With LAK, we obtain for the (010) surface of hydrophilite (CaCl2) (19.2 Å thick layer) an ionization potential of 8.23 eV.

With PBEsol+U, we obtain for the (010) surface of CdZnSe2 (Pmc21) (14.4 Å film) an ionization potential of 5.72 eV.

Calculations on a freestanding sheet of HfS2Se2Sn (P2/m) (number of layers: 1) with r2SCAN+rVV10 yield an ionization potential of 6.48 eV.

Calculations on a freestanding sheet of O4Sn3Zn (I4mm) (2L) with PBE+D3(BJ) (remark: doubtful) yield an ionization potential of 5.06 eV.

With r2SCAN+rVV10, we obtain for a freestanding sheet of I6PbSn (R3) (2L) an ionization potential of 6.34 eV.

Calculations on the (001) surface of orthorhombic InS (Pnnm) (3.9 Å film) with HSE06@PBE yield an ionization potential of 5.92 eV.

With PBE, we obtain for the (010) surface of Cd2SnO4 (Pbam) (14.9 Å film) an ionization potential of 5.87 eV.

Calculations on the α-Sn (111) surface (d_slab = 3.8 Å, hydrogen termination) with PBEsol yield an ionization potential of 4.92 eV.